Computed values

Within r²SCAN+U, a random solid solution of FeTiO3 (space group No. 167) is found to have a mixing energy of -120.2 meV atom⁻¹, an interaction parameter of mixing Ω_mix of -1.202 eV per shared site, a net spin magnetization of 0.00 μB per atom, a calculated density of 4.74 g/cm3 and a volume in excess of the Vegard's law prediction of 1.6 %. Within r²SCAN+rVV10, tetragonal InBa2O3I (space group No. 129) is found to have an energy cost of exfoliation per unit area (ΔE_exf) of 17.2 meV/Å^2, an energy per atom required to isolate a layer from the bulk of 22 meV atom⁻¹ and a monolayer E_vac − E_VBM of 6.88 eV.